First-principles data

Crystal, Space group, System, Method, Result
tetragonal GaHfIr2, "I4/mmm, no. 139", iridium-193 Mössbauer spectra, r²SCAN, Ir Mössbauer ΔEQ 2.08 mm/s; Vzz at the Ir nucleus 13.5 ×10²¹ V/m²; quadrupole asymmetry parameter for iridium 0.00
tetragonal AuCu5, "P4/mmm, no. 123", gold-197 Mössbauer spectra, r²SCAN, Au Mössbauer ΔEQ 0.96 mm/s; Vzz at the Au nucleus 9.06 ×10²¹ V/m²; quadrupole asymmetry parameter for gold 0.00